LDA gives Ir4ZnGa3 (P4/mmm) a reflectance R at λ = 589 nm of 49.52 %, a RI at 589 nm of 2.987, an extinction coefficient κ (λ = 589 nm) of 2.788, a RI at 193 nm of 2.704 and an extinction coefficient κ (λ = 193 nm) of 1.789.
GGA-PBEsol gives TaVSi6C8 (Pm) a reflectance R at λ = 589 nm of 31.37 %, a RI at 589 nm of 3.360, an extinction coefficient κ (λ = 589 nm) of 0.758, a RI at 193 nm of 3.092 and an extinction coefficient κ (λ = 193 nm) of 1.779.